Computed values

Cd2HgTe3 [Cmc2_1], fluorine on the tellurium site (FTe), site 4a at 0 0.17 0.37 by r²SCAN+rVV10 with HSE06 band edges => transition level (+/−) above E_v 0.77 eV, transition level (+/−) below E_c 0.29 eV